r2SCAN meta-GGA gives Ti4YN6 (C2/m) a magnetic moment of 0.0 μB per atom.